Computed values

crystal & space group & case & functional & result \\
\hline
MgHf2Sn & P4/mmm & - & r2SCAN & density of states within about 0.2 eV of the Fermi level 0.700 states/eV per atom; mean Fermi velocity 4.846 10⁵ m/s; Drude plasma energy (mean over directions) 5.067 eV; Drude plasma energy (in the basal plane) 5.414 eV; Drude plasma energy (along c) 4.288 eV; resistivity times mean free path, ρλ (mean over directions) 11.11 10⁻¹⁶ Ω m² \\
V₂Ga & I4/mmm, no. 139 & in the unit cell of V₂Al & PBEsol & density of states within about 0.2 eV of the Fermi level 0.849 states/eV per atom; mean Fermi velocity 2.880 10⁵ m/s; Drude plasma energy (mean over directions) 3.983 eV; Drude plasma energy (in the basal plane) 4.679 eV; resistivity times mean free path, ρλ (mean over directions) 10.39 10⁻¹⁶ Ω m²; resistivity times mean free path, ρλ (in the basal plane) 7.508 10⁻¹⁶ Ω m² \\
LaPdInGa₂ & F222, no. 22 & - & PBEsol & volume 20.4 Å³ per atom \\
BaMg₂Sb₂ & P3̄m1, no. 164 & - & PBEsol & theoretical smallest direct gap 1.522 eV \\